Simulation summary

monoclinic HfO₂(001) film on an amorphous SiO₂ substrate, Hf atom (bonded to 7 O at 2.04 to 2.43 Å; 2.5 Å from the defect's centre; 0.7 Å into the monoclinic HfO2 from the interface) at interstitial H (charge +1; 0.4 Å into the amorphous SiO2 from the interface) in a stack by HSE06 ΔSCF (remark: atoms' shifts narrowly missed their lab check; one small model of the interface; the frozen core made Hf's shifts 21% too large in test molecules) -> core-level Hf 4f binding-energy shift (relative to the mean line inside the monoclinic HfO2 without the defect) 0.89 eV